{"formula": "SrS3", "sg": "Aea2", "xc": "derived from HSE06 and from an estimate of the branch point (r2SCAN)", "shifted CNL position E_CNL − EV [eV]": 0.325}